[PBE+D3(BJ)] Mo4S6SeTe (Pm), +1.5% shear strain between [010] and [001]: hole mass (harmonic mean over directions) = 0.882 m_e, energy relative to the unstrained cell = 0.275 meV/atom, shear stress = 0.325 GPa
[PBEsol] scheelite SrWO4, pressure: 2.5 GPa (remark: doubtful): hole mass (harmonic mean over directions) = 2.336 m_e
[r2SCAN] cubic perovskite BaZrO3, biaxially strained by +1.5% in the (001) plane (remark: doubtful): hole mass (harmonic mean over directions) = 1.259 m_e
[r2SCAN] SnSiO4 (I41md), biaxially strained by -1.2% in the (001) plane: hole mass (harmonic mean over directions) = 1.362 m_e, energy relative to the unstrained cell = 3.826 meV/atom, mean in-plane stress, positive in tension = -4.763 GPa
[PBE] W2S3Se (Cm), pressure: 4 GPa: hole mass (harmonic mean over directions) = 0.564 m_e
[PBEsol+D3(BJ)] H2S (P42nm): hole mass (harmonic mean over directions) = 0.722 m_e
[PBEsol] YAlGa2N4 (I-4), -0.8% [001] uniaxial strain: hole mass (harmonic mean over directions) = 1.708 m_e, energy relative to the unstrained cell = 0.180 meV/atom, uniaxial stress, positive in tension = -0.546 GPa
[PBEsol+U] ScBi2FeO6 (R3), biaxially strained by +1% in the (0001) plane: hole mass (harmonic mean over directions) = 1.268 m_e, largest spin moment on one atom = 4.197 μB, energy relative to the unstrained cell = 2.427 meV/atom, mean in-plane stress, positive in tension = 2.997 GPa
[LDA] Al7P2As5 (R3m), +1% biaxial strain in (0001), no Poisson relaxation: hole mass (harmonic mean over directions) = 0.246 m_e
[optB88-vdW] GeHf5N8 (Pm) (remark: doubtful): hole mass (harmonic mean over directions) = 1.704 m_e
[r2SCAN] GeSn3O4 (P4mm): hole mass (harmonic mean over directions) = 1.326 m_e
[revPBE] Si5Ge3 (P-43m), -1.2% biaxial strain in the (111) plane: hole mass (harmonic mean over directions) = 0.177 m_e
[WC] Al2TaNbO8 (Cm): hole mass (harmonic mean over directions) = 2.734 m_e, shear modulus (Hill average) = 78.67 GPa, Young's modulus (Hill average) = 206.8 GPa, Poisson's ratio (Hill average) = 0.314, longitudinal speed of sound in a polycrystal = 7.388 km/s
[PBEsol+D3(BJ)] Na4Cl3Br (I4/mmm): hole mass (harmonic mean over directions) = 1.780 m_e
[r2SCAN] GaSc3O6 (R3), biaxially strained by -1% in the (0001) plane (remark: doubtful): hole mass (harmonic mean over directions) = 2.971 m_e
[PBEsol] Y4InN5 (Immm): hole mass (harmonic mean over directions) = 0.488 m_e
[PBEsol] La5AlO9 (P3m1): hole mass (harmonic mean over directions) = 4.133 m_e
[PBEsol] ScNbO4 (P-4m2), pressure: 12 GPa: hole mass (harmonic mean over directions) = 1.114 m_e
[optB86b-vdW] TiSnS4 (P-3m1), +2.4% biaxial strain in the (0001) plane: hole mass (harmonic mean over directions) = 0.668 m_e, energy relative to the unstrained cell = 10.92 meV/atom, mean in-plane stress, positive in tension = 3.461 GPa
[PBE+D3(BJ)] SnCdO2 (P4mm), at 4 GPa (remark: doubtful: the gap is so narrow that the bands may be inverted): hole mass (harmonic mean over directions) = 0.534 m_e
[PBE] Sr2CaTi2O7 (I4mm): hole mass (harmonic mean over directions) = 1.359 m_e
[LDA] SnPtS4 (P-3m1): hole mass (harmonic mean over directions) = 1.414 m_e
[PBEsol] AuScF4 (R-3m) (remark: doubtful): hole mass (harmonic mean over directions) = 4.002 m_e
[vdW-DF-C09] ZrTiO4 (Cmmm), biaxially strained by +0.5% in the (001) plane: hole mass (harmonic mean over directions) = 1.970 m_e
[PBE] Pb4SnSe5 (I4/mmm), +2% biaxial strain in the (001) plane, other dimensions held (remark: doubtful: the gap is so narrow that the bands may be inverted): hole mass (harmonic mean over directions) = 0.145 m_e
[PW91] SnSiC2 (P3m1): hole mass (harmonic mean over directions) = 0.535 m_e
[LDA] Ruddlesden-Popper Sr2ZrO4 (I4/mmm), -0.8% uniaxial strain along [001]: hole mass (harmonic mean over directions) = 1.458 m_e, energy relative to the unstrained cell = 0.734 meV/atom, uniaxial stress, positive in tension = -1.828 GPa
[r2SCAN] Sb4SeS5 (P21/m): hole mass (harmonic mean over directions) = 1.044 m_e
[GFN1-xTB (tight binding)] 2H-SiC, +1.6% biaxial strain in (10-10), no Poisson relaxation: hole mass (harmonic mean over directions) = 1.020 m_e, energy relative to the unstrained cell = 8.914 meV/atom, mean in-plane stress, positive in tension = 7.667 GPa; vs measured: unstrained SiC (α, P63mc): hole mass 1 m_e (weighted average)
[r2SCAN] HfSSe, nanosheet: hole mass (harmonic mean over directions) = 0.228 m_e
[GLLB-SC] Ge3Si3N8 (R3) (remark: doubtful): hole mass (harmonic mean over directions) = 1.478 m_e
[LDA] Al4Se3S (P3m1), +3% biaxial strain in (0001), no Poisson relaxation: hole mass (harmonic mean over directions) = 0.423 m_e